First-principles data

Within r2SCAN+rVV10, InKTe2 in I4/mcm is found to have a density of 5.01 g/cm³, an energy above competing phases of -93 meV/atom and a cohesive energy of 3.03 eV/atom.